| compound | system | method | remark | atoms-in-molecules (AIM) charge on Ir in the ground state [e] | Ir Bader charge (core-hole state, incl. hole charge) [e] |
|---|---|---|---|---|---|
| 0.25 ML O(fcc)/Ir(111)-(2×2) | surface Ir atom (bonded to 9 Ir, and to C of the adsorbate; 1.0 Å below the adsorbate-free surface's top heavy atom) beside intact adsorbed Mo(CO)6, 0.98 nm⁻² coverage | r²SCAN on r²SCAN+rVV10 geometries | partly dissociated, with a bond stretched by over 18%; at best metastable, as a reacted form is lower; a bond of the surface opens | 0.12 | -0.06 |